[GGA-PBEsol] Zn6RuIrLa8 (Cmmm, no. 65), at 3 GPa: mean atomic volume = 23.1 Å^3/atom
[GFN1-xTB (tight binding)] GeBi2Te4 (R3m, no. 160), R3m order with 20% unlike pairs: configurational energy relative to the ordered R-3m structure containing 40% unlike pairs = -33.63 meV/atom
[GGA-PBEsol] V2MoO6 (P-31m), +3.6% biaxial strain in the (0001) plane: density of states within about 0.2 eV of the Fermi energy = 0.446 states/eV per atom, spin polarisation near the Fermi level = 66.13 %, largest single-site spin moment (m_max) = 1.392 Bohr magnetons, strain-induced change in total energy = 25.69 meV/atom, average of the two in-plane principal stresses (tension taken as positive) = 11.76 GPa
[GGA-PBEsol] Ni3Sb (Pm-3m, no. 221): enthalpy of formation = -0.18 eV per atom; vs measured: Ni3Sb (δ, Pmmn): formation enthalpy = -75.3 kJ/mol
[MS1] CaRh3Sn2 (P6/mmm): enthalpy of formation = -0.60 eV per atom
[DFT-LDA] Pt4SiGe3 (Pm) (remark: doubtful: it includes the strain energy of another functional's geometry): enthalpy of formation = -0.55 eV per atom
[r²SCAN] CuNiPdSb (Pmmm, no. 47): enthalpy of formation = -0.10 eV per atom
[MACE-MPA-0 (machine-learned potential)] Nb4Cr (C2/m, no. 12): G_H = 35.09 GPa, modulus of elasticity (Hill average) = 99.07 GPa, ν (Hill average) = 0.411, longitudinal sound speed in the polycrystalline material = 5.293 km s⁻¹, isotropic aggregate V_S = 2.052 km s⁻¹, elastic-constant Debye temperature T_D = 270.0 K